Within r²SCAN+rVV10, BaAs2P (C2/m, No. 12) is found to have an electron density of states mass of 0.77 m_e, an effective density of conduction states at 300 K of 1.7e+19 per cm³, a distance to the next conduction band of 0.57 eV, a hole mass of 0.58 m_e, a hole density of states mass of 1.1 m_e and an effective density of valence states at 300 K of 3e+19 per cm³.